DFT results

According to rev-vdW-DF2, the conversion of adsorbed CH2CN and adsorbed oxygen into adsorbed CHCN and adsorbed OH on Mo(110) (remark: this method missed its lab check) has an activation barrier from the separately adsorbed reactants of 1.66 eV.
According to r²SCAN on r²SCAN+rVV10 geometries, a Ru atom (in C8H10O2Ru; bonded to 6 C, and to W of the surface) of the adsorbed product of the step Ru(dmbd)(CO)3 → Ru(dmbd)(CO)2* + CO* (dmbd = 2,3-dimethylbutadiene) on clean W(110) surface (coverage 0.88 × 10¹⁴ cm⁻²) (remark: the product may have lower forms) has a Bader charge of Ru (ground state) of 0.43 e, a Bader charge of Ru (with the core hole, counting its charge) of 0.07 e and an adsorbate's gain of Bader electrons with the core hole (which overstates the charge transfer) of 0.98.